- single Zr atom on freestanding pristine monolayer HfS2 in the 1T phase: RPBE on r²SCAN+rVV10 geometries (remark: not checked against measurements) activation energy for penetration of the sheet from the site where it lands 2.71 eV, penetration barrier through the sheet from the most stable site 2.80 eV
- single Ni atom on freestanding pristine monolayer ZrS2 in the 1T phase: rev-vdW-DF2 on r²SCAN+rVV10 geometries (remark: not checked against measurements) activation energy for penetration of the sheet from the site where it lands 2.30 eV
- one Bi adatom on free-standing graphene with a V2(H)4 divacancy, i.e. one H bonded to each of the 4 rim atoms: rev-vdW-DF2 on r²SCAN+rVV10 geometries (remark: not checked against measurements) activation energy for penetration of the sheet from the site where it lands 3.60 eV
- lone Au adatom on a suspended h-BN sheet, one layer thick, with a tetravacancy of one N and its three neighbours, its 6 edge atoms each saturated with one H: HSE06+rVV10 on r²SCAN+rVV10 geometries (remark: not checked against measurements) activation energy for penetration of the sheet from the site where it lands 1.24 eV
- one Ag atom on unsupported monolayer h-BN with a hole formed by removing one N and its three neighbours, its 6 rim atoms replaced with O: HSE06+rVV10 on r²SCAN+rVV10 geometries (remark: not checked against measurements) activation energy for penetration of the sheet from the site where it lands 0.83 eV
- Cd adatom on free-standing graphene with a 21.8° tilt grain boundary of pentagon-heptagon pairs: RPBE on r²SCAN+rVV10 geometries (remark: not checked against measurements) activation energy for penetration of the sheet from the site where it lands 9.62 eV
- individual Mo atom on free-standing graphene with a pore-6 defect (six atoms of one ring removed), its 6 edge atoms each decorated with a single H: rev-vdW-DF2 on r²SCAN+rVV10 geometries (remark: not checked against measurements; assumes that the spin changes freely) activation energy for penetration of the sheet from the site where it lands 2.42 eV
- single Al atom on free-standing monolayer 1H-MoSe2 with one Se of the top layer substituted by O: rev-vdW-DF2 on r²SCAN+rVV10 geometries (remark: not checked against measurements) energy barrier for penetration through the sheet from above, measured from the landing site 3.10 eV, activation energy for passing through the sheet from below, starting from the landing site 2.23 eV
- one Ta atom on suspended single-layer 1T-HfS2 with a closest-spaced pair of V_S, one per face: HSE06+rVV10 on r²SCAN+rVV10 geometries (remark: not checked against measurements) activation energy for penetration of the sheet from the site where it lands 2.16 eV
- one Mg atom on suspended graphene with a tetravacancy of one C and its three nearest neighbours, mono-H-terminated at all 6 rim atoms: RPBE on r²SCAN+rVV10 geometries (remark: not checked against measurements; assumes that the spin changes freely) activation energy for penetration of the sheet from the site where it lands 0.85 eV
- single Mg atom on free-standing monolayer 1H-WSe2 with one Se of the top layer substituted by O: HSE06+rVV10 on r²SCAN+rVV10 geometries (remark: not checked against measurements) energy barrier for penetration through the sheet from above, measured from the landing site 4.63 eV, activation energy for passing through the sheet from below, starting from the landing site 4.05 eV
- one Ag atom on free-standing monolayer GaSe with one Se vacancy in the upper face: RPBE on r²SCAN+rVV10 geometries (remark: not checked against measurements; from below, a trap on the path costs more to leave) energy barrier for penetration through the sheet from above, measured from the landing site 1.63 eV, activation energy for passing through the sheet from below, starting from the landing site 0.80 eV
- one Ga atom on free-standing pristine monolayer InSe: HSE06+rVV10 on r²SCAN+rVV10 geometries (remark: not checked against measurements; may not be converged) activation energy for penetration of the sheet from the site where it lands 1.15 eV
- single Na atom on freestanding pristine monolayer HfSe2 in the 1T phase: r²SCAN+rVV10 (remark: not checked against measurements; may not be converged) activation energy for penetration of the sheet from the site where it lands 4.58 eV
- lone W atom on free-standing graphene with a V3 trivacancy: r²SCAN+rVV10 (remark: not checked against measurements; may not be converged; leaving the opening costs more) activation energy for penetration of the sheet from the site where it lands 0.22 eV
- one V atom on unsupported monolayer h-BN with a hole formed by removing one N and its three neighbours, its 6 rim atoms replaced with O: rev-vdW-DF2 on r²SCAN+rVV10 geometries (remark: not checked against measurements; assumes that the spin changes freely; this method shows no barrier at that structure) activation energy for penetration of the sheet from the site where it lands -0.03 eV
- one Sc atom on free-standing monolayer 1H-TaS2 with one Ta vacancy: rev-vdW-DF2 (remark: not checked against measurements; the atom falls into the opening, which then holds it; a hop in from further out wasn't calculated; leaving the opening costs more) activation energy for penetration of the sheet from the site where it lands 0.00 eV
- single Ta atom on free-standing ML 1H-TaS2 with one empty S column: r²SCAN+rVV10 on rev-vdW-DF2 geometries (remark: not checked against measurements; noisy, as this method makes the sheet falsely magnetic) activation energy for penetration of the sheet from the site where it lands 2.20 eV
- one Ir adatom on free-standing monolayer 1H-MoS2 with three vacant S columns around one ring: RPBE on r²SCAN+rVV10 geometries (remark: not checked against measurements; may not be converged; leaving the opening costs more) activation energy for penetration of the sheet from the site where it lands 0.77 eV, penetration barrier through the sheet from the most stable site 0.62 eV
- one magnesium atom on an unsupported GaS monolayer with one sulfur vacancy on the upper side: rev-vdW-DF2 on r²SCAN+rVV10 geometries (remark: not checked against measurements; a trap on the path costs more to leave; from below, a trap on the path costs more to leave) energy barrier for penetration through the sheet from above, measured from the landing site 1.28 eV, activation energy for passing through the sheet from below, starting from the landing site 1.03 eV
- one Ag atom on free-standing monolayer 1H-TaS2 with O in place of one S of the upper face: RPBE on rev-vdW-DF2 geometries (remark: not checked against measurements) energy barrier for penetration through the sheet from above, measured from the landing site 3.91 eV, activation energy for passing through the sheet from below, starting from the landing site 4.09 eV
- one Ca atom on free-standing pristine monolayer 1H-WS2: RPBE on r²SCAN+rVV10 geometries (remark: not checked against measurements; assumes that the spin changes freely) activation energy for penetration of the sheet from the site where it lands 7.68 eV
- one K adatom on free-standing graphene with a V2(H)4 divacancy, i.e. one H bonded to each of the 4 rim atoms: rev-vdW-DF2 on r²SCAN+rVV10 geometries (remark: not checked against measurements) activation energy for penetration of the sheet from the site where it lands 4.33 eV
- single Pd atom on freestanding monolayer h-BN with one B vacancy: HSE06+rVV10 on r²SCAN+rVV10 geometries (remark: not checked against measurements; leaving the opening costs more) activation energy for penetration of the sheet from the site where it lands 1.65 eV
- one Mo atom on free-standing monolayer h-BN with a six-atom hole (one ring) whose 6 rim atoms each carry one H: rev-vdW-DF2 on r²SCAN+rVV10 geometries (remark: not checked against measurements; the top is a crossing of two electronic states; a trap on the path costs more to leave; assumes that the spin changes freely) activation energy for penetration of the sheet from the site where it lands 0.26 eV
- one Nb atom on suspended graphene with a tetravacancy of one C and its three nearest neighbours, mono-H-terminated at all 6 rim atoms: RPBE on r²SCAN+rVV10 geometries (remark: not checked against measurements; leaving the opening costs more) activation energy for penetration of the sheet from the site where it lands 0.44 eV
- lone Zr atom on free-standing graphene with a V3 trivacancy: RPBE on r²SCAN+rVV10 geometries (remark: not checked against measurements; leaving the opening costs more) activation energy for penetration of the sheet from the site where it lands 0.10 eV
- single Fe atom on freestanding pristine monolayer PtS2 in the 1T phase: rev-vdW-DF2 on r²SCAN+rVV10 geometries (remark: not checked against measurements; a trap on the path costs more to leave; assumes that the spin changes freely) activation energy for penetration of the sheet from the site where it lands 0.90 eV
- one Co atom on free-standing pristine monolayer 1H-WSe2, at 6% biaxial tension: HSE06+rVV10 on r²SCAN+rVV10 geometries (remark: not checked against measurements; may not be converged; a trap on the path costs more to leave; assumes that the spin changes freely) activation energy for penetration of the sheet from the site where it lands 0.73 eV
- one Cu atom on suspended single-layer 1T-SnS2 with a closest-spaced pair of V_S, one per face: r²SCAN+rVV10 (remark: not checked against measurements) activation energy for penetration of the sheet from the site where it lands 0.98 eV
- single Sn atom on freestanding pristine monolayer PtS2 in the 1T phase: r²SCAN+rVV10 (remark: not checked against measurements; a trap on the path costs more to leave) activation energy for penetration of the sheet from the site where it lands 2.58 eV
- one Ir atom on suspended single-layer 1T-HfS2 with a closest-spaced pair of V_S, one per face: rev-vdW-DF2 on r²SCAN+rVV10 geometries (remark: not checked against measurements; leaving the opening costs more) activation energy for penetration of the sheet from the site where it lands 2.12 eV